DFT results

According to HSE06 hybrid DFT, AgCu4Al3 [P3m1] (remark: doubtful: it includes the strain energy of another functional's geometry) has a ΔH_f of 0.00 eV atom⁻¹.